We ran DFT (r2SCAN) on a (0 1 0)-oriented surface of CsH2I in No. 59 (11.1 Å thick) and found that its geometric slab thickness excluding atomic radii is 12.27 Å and its minimum atomic pair distance r_min is 0.745 Å.